Calculations on ordered Fr2Sb0.5As2.5 (Cm) with r2SCAN meta-GGA yield a CBM effective mass of 0.49 m_e.
With revTPSS, we obtain for BSe (Fmm2) (remark: doubtful) a CBM effective mass of 0.37 m_e.
Calculations on GeBiTe3 (P-31m) with HSE06+D3(BJ) (remark: doubtful) yield a CBM effective mass of 0.19 m_e.
With DFT (PBEsol), we obtain for GaNbF6 (Fm-3m) (remark: doubtful) a CBM effective mass of 5.80 m_e.
With DFT (PBEsol), we obtain for Sn2HfSiO8 (Immm) a CBM effective mass of 0.30 m_e.
With r2SCAN+D3(BJ), we obtain for MgSrBaH6 (P3m1) (remark: doubtful) a CBM effective mass of 0.42 m_e.
Calculations on BaBi2O4 (R-3m) with HISS yield a CBM effective mass of 1.67 m_e.
With DFT (PBEsol), we obtain for AlGaS3 (Pnma) a CBM effective mass of 0.52 m_e.